According to DFT-r2SCAN, K$_{2}$SrMgBi$_{2}$ [P$\bar{4}$m2, no. 115] has a m$_{e}$* of 0.12 m0.

At the mTASK level, In$_{4}$PAsSb$_{2}$ [Pmm2, no. 25] shows a m$_{e}$* of 0.03 m0.

At the r2SCAN+rVV10 level, ordered GaP$_{0.8}$Sb$_{0.2}$ [R3m, no. 160] (remark: doubtful: the gap is so narrow that the bands may be inverted) shows a m$_{e}$* of 0.20 m0.

According to DFT-HSE06, SrCaCdTeO$_{6}$ [Cm, no. 8] has a m$_{e}$* of 0.37 m0.

According to GLLB-SC, MgPb$_{3}$S$_{4}$ [P3m1, no. 156] has a m$_{e}$* of 0.59 m0.

At the MS1 level, B$_{2}$Al$_{2}$NAs$_{3}$ [C2, no. 5] shows a m$_{e}$* of 0.26 m0.

At the DFT-PBEsol level, Mg$_{3}$Zn$_{2}$S$_{3}$Se$_{2}$ [R3m, no. 160] shows a m$_{e}$* of 0.16 m0.

According to SCAN+rVV10, Ba$_{2}$AlNbO$_{6}$ [P4/mmm, no. 123] (remark: doubtful) has a m$_{e}$* of 0.44 m0.

At the r2SCAN+D3(BJ) level, GeSn2S5Se [P3m1] shows a m$_{e}$* of 0.43 m0.

At the OFR2 level, Cs$_{2}$RbKH$_{4}$ [Cmmm, no. 65] (remark: doubtful) shows a m$_{e}$* of 0.51 m0.

According to DFT-r2SCAN, Ag$_{2}$CaSiTe$_{4}$ [I$\bar{4}$2m, no. 121] has a m$_{e}$* of 0.23 m0.

According to DFT-PBEsol, ordered Ba$_{0.25}$Sr$_{0.75}$S [P4/mmm, no. 123] (remark: doubtful) has a m$_{e}$* of 0.42 m0.

According to AM05, SrPbO$_{3}$ [I4/mcm, no. 140] (remark: doubtful: the gap is so narrow that the bands may be inverted) has a m$_{e}$* of 0.19 m0.

According to DFT-PBEsol, K$_{2}$SICl$_{3}$Br$_{2}$ [Fmm2, no. 42] has a m$_{e}$* of 0.38 m0.

At the r2SCAN+rVV10 level, NaNCO [R3m] (at 5 GPa) shows a m$_{e}$* of 0.60 m0.

According to DFT-HSE06, Na2SnZrSeS3 [Pm] has a m$_{e}$* of 0.60 m0.

According to r2SCAN+D3(BJ)-ATM, Rb$_{4}$BeP$_{2}$ [R$\bar{3}$m, no. 166] has a m$_{e}$* of 0.33 m0.

At the DFT-r2SCAN level, Na$_{2}$H$_{4}$O$_{2}$BrI [Pmm2, no. 25] shows a m$_{e}$* of 0.37 m0.

At the DFT-PBEsol level, ordered In$_{0.8}$Al$_{0.2}$P [Imm2, no. 44] shows a m$_{e}$* of 0.08 m0.

At the DFT-PBEsol level, CsAgC$_{2}$ [P4/mmm, no. 123] shows a m$_{e}$* of 0.46 m0.

At the DFT-PBEsol level, K$_{4}$IBrCl$_{2}$F$_{4}$ [Amm2, no. 38] shows a m$_{e}$* of 1.10 m0.

At the PBEsol+U level, Cs$_{2}$MnCl$_{4}$Br$_{2}$ [I4/mmm, no. 139] (remark: doubtful: the gap is so narrow that the bands may be inverted) shows a m$_{e}$* of 0.68 m0.

According to DFT-PBEsol, ScCuOS [R$\bar{3}$m, no. 166] has a m$_{e}$* of 1.31 m0.

At the BEEF-vdW level, Cs$_{2}$CaCd$_{2}$Te$_{4}$ [C2/m, no. 12] shows a m$_{e}$* of 0.24 m0.